DFT results

r2SCAN+rVV10 run on Na2InAsTe4 (P2/m) finished: DOS effective mass md* of the conduction band = 0.29 mₑ, conduction band effective density of states Nc at 300 K = 3.9e+18 cm⁻³, energy of the next conduction band above the lowest one = 1.73 eV, hole effective mass mp* = 0.51 mₑ, hole DOS mass mdh = 2.4 mₑ, valence band effective density of states Nv at 300 K = 9.5e+19 cm⁻³
r2SCAN meta-GGA run on Pt2CuZn4 (P21/c) finished: absorption cross section per particle volume (C_abs/V) for a small sphere immersed in water, 400 to 700 nm = 20 μm²/μm³, absorption cross section per particle volume (C_abs/V) for a small sphere immersed in water, 700 to 1350 nm = 4.5 μm²/μm³
r2SCAN meta-GGA run on MnCoZn (P3m1) finished: imaginary dielectric function ε2 (interband only) at 3 eV = 11, imaginary dielectric function ε2 (interband only) at 5 eV = 7.4
r2SCAN+rVV10 run on BiInSn2Te4 (I-4m2) finished: unscreened Drude plasma energy = 2.55 eV, unscreened plasma energy (minimum over polarisation directions) = 2.20 eV, lowest volume plasmon energy Ep = 14.58 eV, plasmonic quality factor −ε1/ε2 at 633 nm = 0.38, opaque-surface solar absorptance α_sol = 31 %, luminous transmittance T_lum for a 10 nm thin film = 14 %